Calculated properties

According to r2SCAN+rVV10, wurtzite Al0.75Sc0.25N doped with 8.33% Ga on the cation sites ((0001) film, in-plane biaxial strain +1%, a single quasi-random Al32Sc12Ga4N48 configuration) has an effective coordination number of Al of 4.0, a mean bond distance of Al to its bonded neighbours of 1.909 Å, an effective coordination number of Ga of 4.0, a mean bond distance of Ga to its bonded neighbours of 1.963 Å, an effective coordination number of Sc of 4.0 and a mean bond distance of Sc to its bonded neighbours of 2.083 Å.

According to r2SCAN+rVV10, wurtzite AlN with 16.7% Mg and 8.33% Ta on the cation sublattice ((0001) film, in-plane biaxial strain -2%, a single quasi-random Al36Mg8Ta4N48 configuration) has an effective coordination number of Al of 3.9, a mean bond distance of Al to its bonded neighbours of 1.878 Å, an effective coordination number of Mg of 3.9, a mean bond distance of Mg to its bonded neighbours of 2.023 Å, an effective coordination number of Ta of 3.9 and a mean bond distance of Ta to its bonded neighbours of 1.932 Å.